Simulation summary

At the HSEsol level, the (110) Hf2Nb2Zn surface (space group I4/mmm) (7.0 Å film) (remark: doubtful: it includes the strain energy of another functional's geometry) shows a surface energy of 2.15 J/m2.

At the r2SCAN+SOC level, the (11-20) surface of LaTlSSe (space group R3m) (8.6 Å film) (remark: doubtful: it includes the strain energy of another functional's geometry) shows a surface energy of 0.58 J/m2.

According to r2SCAN, the (010) surface of Cu2CdGeS3Te (space group Cm) (11.9 Å film) has a surface energy of 0.50 J/m2.

At the PET-OMAD-S (machine-learned potential) level, the (100) Mg2InBi surface (space group Pmmn) (8.0 Å film) shows a surface energy of 0.39 J/m2.

According to MACE-MPA-0 (machine-learned potential), the (110) AgP3O8 surface (space group C2/m) (8.2 Å film) has a surface energy of -0.17 J/m2.

At the PET-OMat-S (machine-learned potential) level, the (101) Ti3FeRh2 surface (space group P4/mmm) (8.4 Å film) shows a surface energy of 2.18 J/m2.

According to SevenNet-0 (machine-learned potential), the (110) Ba4Mg5La surface (space group P4/mmm) (8.9 Å film) has a surface energy of 0.22 J/m2.

According to PBEsol, the (100) Ag2GeS3 surface (space group Imm2) (3.8 Å film) has a surface energy of 0.25 J/m2.

At the PBEsol level, the (110) HfZrAg surface (space group I4mm) (6.8 Å film) shows a surface energy of 1.99 J/m2.

At the r2SCAN level, the (100) surface of HfNb2Ga2 (space group P4/mbm) (14.0 Å film) shows a surface energy of 2.64 J/m2.

At the PBEsol level, the (11-20) surface of TiTaCN (space group R3m) (6.1 Å film) shows a surface energy of 3.28 J/m2.

At the PET-OMat-S (machine-learned potential) level, the (101) surface of SrNi2Ge2 (space group I4/mmm) (7.6 Å film) shows a surface energy of 0.90 J/m2.